Computed values

A15 Mo3Sn (space group Pm-3n), -3% biaxial strain in the (001) plane, other dimensions held / r²SCAN / lowest optical phonon at the zone centre (negative if imaginary) 113.3 cm⁻¹